Simulation summary

With PBEsol+D3(BJ), we obtain for monoclinic ordered GaSe$_{0.75}$S$_{0.25}$ in #6 (remark: doubtful: it includes the strain energy of another functional's geometry) an energy relative to the Cm ordering with 39% unlike pairs of 0.558 meV per atom.